According to DFT (r2SCAN), Ga3RuTm [Pm-3m] has a superconducting Tc at mu* = 0.10 in the absence of 4f moments of 0.31 K and a superconducting Tc at mu* = 0.16 in the absence of 4f moments of 0.00 K.

At the DFT (r2SCAN) level, Al2NiTb [Cmcm] shows a superconducting Tc at mu* = 0.10 in the absence of 4f moments of 0.00 K and a superconducting Tc at mu* = 0.16 in the absence of 4f moments of 0.00 K.

According to DFT (r2SCAN), InAuHo [P-62m] has a superconducting Tc at mu* = 0.10 in the absence of 4f moments of 0.00 K and a superconducting Tc at mu* = 0.16 in the absence of 4f moments of 0.00 K.

At the DFT (r2SCAN) level, Ru3HoB2 [P6/mmm] shows a superconducting Tc at mu* = 0.10 in the absence of 4f moments of 5.0 K and a superconducting Tc at mu* = 0.16 in the absence of 4f moments of 2.6 K.

According to DFT (r2SCAN), NdRhSi3 [I4mm] has a superconducting Tc at mu* = 0.10 in the absence of 4f moments of 2.8 K and a superconducting Tc at mu* = 0.16 in the absence of 4f moments of 0.89 K.

At the DFT (r2SCAN) level, SnPtEr [P-62m] shows a superconducting Tc at mu* = 0.10 in the absence of 4f moments of 0.00 K and a superconducting Tc at mu* = 0.16 in the absence of 4f moments of 0.00 K.

At the DFT (r2SCAN) level, PtHoSi [Pnma] shows a superconducting Tc at mu* = 0.10 in the absence of 4f moments of 1.6 K and a superconducting Tc at mu* = 0.16 in the absence of 4f moments of 0.50 K.

At the DFT (r2SCAN) level, Li2Nd2Si3 [Cmcm] shows a superconducting Tc at mu* = 0.10 in the absence of 4f moments of 0.00 K and a superconducting Tc at mu* = 0.16 in the absence of 4f moments of 0.00 K.